DFT results

HSE06 hybrid DFT predicts that tetragonal lanthanum orthoferrite (LaFeO3) (No. 127) (remark: doubtful) has a theoretical band gap of 1.40 eV.